We ran rev-vdW-DF2 on hexagonal NbWTe4 in P-6m2 (-1% uniaxial strain along [11-20]) and found that its density of states within about 0.2 eV of the Fermi level is 0.608 states/eV per atom, its energy relative to the unstrained cell is 0.924 meV/atom and its uniaxial stress, positive in tension is -0.981 GPa.
We ran GGA-PBEsol on HoAgS2 in I41/amd (on the lattice of HoAgSe2) (remark: doubtful) and found that its density of states within about 0.2 eV of the Fermi level is 0.707 states/eV per atom and its spin polarisation near the Fermi level is -79.74 %.